Computed values

| Formula | Case | Method | Remark | Result |
|---|---|---|---|---|
| amorphous SiO2 with 4.1 OH per nm² | reaction O-H* + O-Ni(C5H5)* → (O)2Ni* + CpH (later ligand exchange; following O-H* + NiCp2 → O-Ni(C5H5)* + CpH; the grafted Ni is bonded to one O and one OH of the surface), 1.45 nm² cell | ωB97M-V//r²SCAN+rVV10 | not checked against measurements; one patch of a glass that a learned potential made | reaction energy (to the separated products) 1.94 eV; reaction energy (to the adsorbed products, before desorption) 0.73 eV; desorption energy of the gaseous product 1.21 eV |
| fluorinated β-Ga2O3(010), with 2.9 terminal F and 8.7 bridging F per nm² | etch step *GaF2 + HCl(g) → *GaF2-Cl + H (on 1 O) (HCl splitting its H-Cl bond), at a site with one Ga that starts bonded to F at 1.75, F at 1.99, O at 1.87, O at 1.87 and O at 2.05 Å, 1.37 nm² cell | r²SCAN+rVV10 | the surface is metastable, as it has a lower form | zero-point correction to the activation barrier (from the adsorbed state) -0.05 eV; zero-point correction to the transition-state energy (relative to the separated reactants) 0.01 eV; zero-point correction to the adsorption energy before reaction 0.06 eV; zero-point correction to the reaction energy (from the separated reactants to the product) 0.16 eV |
| gaseous AlMe2(GeH3) | name: (germyl)dimethylaluminium | binary-encounter-Bethe (BEB) theory on G0W0 levels//ωB97X-D3(BJ) | not checked against measurements | total electron-impact ionization cross section at 70 eV 15.0 Å²; total electron-impact ionization cross section at 100 eV 13.9 Å²; total electron-impact ionization cross section at 200 eV 10.4 Å²; total electron-impact ionization cross section at 500 eV 5.79 Å²; total electron-impact ionization cross section at 1000 eV 3.44 Å² |
| thermal ALD process for MoSi₂ with a MoOCl₄ dose, then a SiH₃CH₃ dose, on Mo/Si-terminated tetragonal MoSi₂(110) | doses: 10 Pa for 2 s then 100 Pa for 10 s, with 5 s purges | a mean-field microkinetic model on RPBE//rev-vdW-DF2 (worse than guessing on published processes) | this model missed its lab check; some by-products' volatility is assumed; etching, with solid C favoured; that may be false, as this functional puts deposition too far uphill; the amount may depend on the film's assumed reach; etching may be this functional's error | net Mo growth per cycle (400 °C) -0.83 atoms/nm²; net Si growth per cycle (400 °C) -1.7 atoms/nm² |
| reaction C6H6* → cyclo[CCHCHCHCHCH]* + H* on Si/Ti-terminated Ti5Si3(0001) | - | rev-vdW-DF2 | this method missed its lab check; the program warned about an electronic state | activation barrier from the adsorbed reactant 0.98 eV; energy of the transition state relative to the gas-phase reactant -0.96 eV |
| fluorite calcium fluoride | hydrogen–hydrogen defect pair (Hᵢ–Hᵢ), charge 0, D3d symmetry, local vibrational mode: the 3rd highest of 3, mainly a rattling of the whole H2 molecule | PBEsol at r²SCAN's lattice | - | harmonic wavenumber 574 cm-1 |
| gas-phase dissociation MnCp(CO)(NH3)⁺ → MnCp(NH3)⁺ + CO | - | ωB97M-V//ωB97X-D3(BJ) | not checked against measurements; a ground state's spin is unsure | dissociation energy at 0 K 0.34 eV |
| gas-phase abstraction Ru(EtCp)(dmpd) + F → Ru(cyclo[C(CH2CH2)CHCHCHCH])(dmpd) + HF | dmpd: 2,4-dimethylpentadienyl | PW6B95-D3(BJ)//ωB97X-D3(BJ) | the same calculation in ωB97M-V missed its lab check on transition metals' reaction enthalpies | reaction enthalpy at 298 K -92.6 kJ/mol |
| a-In-Zn-O (cation ratio In:Zn = 1:3) | Zn atom (bonded to 4 O; 2.59 Å from the defect) at an O vacancy with one H 4.1 Å away (charge -1; as H on metal; the missing O was bonded to 1 In and 3 Zn; the metals nearest to the vacant site are In at 1.4 Å, Zn at 1.8 Å, Zn at 2.1 Å, Zn at 2.7 Å and Zn at 3.3 Å) | LAK on r²SCAN geometries | such values missed their lab check; a learned potential made the glass; it may ionize in a larger cell; metals trap two of the electrons, and in HSE06 such forms are almost never as stable as charge +1; the sign means little, as η is near 1 | quadrupole coupling C_Q of ⁶⁷Zn 23.4 MHz |
| initially bare Si(111), with adatoms and rest atoms (2×2), after adsorbing 10.4 Br per nm² | reaction 1/2 Br2(g) → Br(surface), 1.53 nm² cell | rev-vdW-DF2//r²SCAN+rVV10 | r2SCAN+rVV10 missed its lab check on metals; a rebuilt layer, which a real surface needn't reach | mean reaction energy (from zero up to this coverage) -1.86 eV; mean reaction energy (from 7.8 per nm² up to this coverage) -1.07 eV |
| NiSi(010) slab with one Rh atom substituted at the Si site 3.3 Å below its Ni/Si-terminated surface | b < a < c setting | BEEF-vdW on rescaled rev-vdW-DF2 geometries | the same calculation in rev-vdW-DF2 missed its lab check on pure metals | substitution energy (Rh taken from solid Rh, Si returned to solid Si) 0.79 eV; segregation energy (from the like site 5.0 Å deep, negative if this site is favored) -0.93 eV |
| a-In-Ga-O (cation ratio In:Ga = 1:5) | O atom (bonded to 1 In and 2 Ga; 3.42 Å from the defect) at an O vacancy with one H 3.0 Å away (charge -1; as H on metal; the missing O was bonded to 3 Ga; the metals nearest to the vacant site are Ga at 1.4 Å, Ga at 1.7 Å, Ga at 2.2 Å, Ga at 3.5 Å and Ga at 3.5 Å) | r2SCAN | such values missed their lab check; a learned potential made the glass; metals trap two of the electrons, and in HSE06 such forms are almost never as stable as charge +1; includes a lasting rearrangement of the glass | quadrupole coupling C_Q of ¹⁷O 4.48 MHz; field-gradient asymmetry η 0.14 |